DFT results

When the (10-10) surface of K2TiF6 (space group P-3m1) (14.8 Å film) is calculated with r2SCAN+D3(BJ)-ATM, the calculated E_gap is 5.43 eV. When Ga2CS (space group R3m) is calculated with PBE, the calculated E_gap is 0.94 eV.